compound; symmetry; system; functional; remark; result
Al2SSe2; Cc; +1% uniaxial strain along [001]; r2SCAN; -; mean atomic volume 24.4 A^3/atom
trigonal In2Ti6O; P-3m1; initialized in the P-3m1 phase; MACE-MPA-0 (machine-learned potential); -; mean atomic volume 16.4 A^3/atom
triclinic Ca4K4AsP3; P-1; -; PBEsol+D3; doubtful: it includes the strain energy of another functional's geometry; ΔHf -0.92 eV per atom
orthorhombic CoMnB2; Pmc21; -; HSE06; -; "electronic density of states near the Fermi level (within about 0.2 eV) 0.203 states/eV per atom; spin polarization near the Fermi level 27.51 %; maximum site-projected spin moment 2.977 μB"